First-principles data

* Pt2STe (R3m): DFT (LDA) energy of formation -0.28 eV per atom
* 3R-NbS2 (R3m): r2SCAN+rVV10 (remark: doubtful) density of states within about 0.4 eV of the Fermi level 0.661 states/eV per atom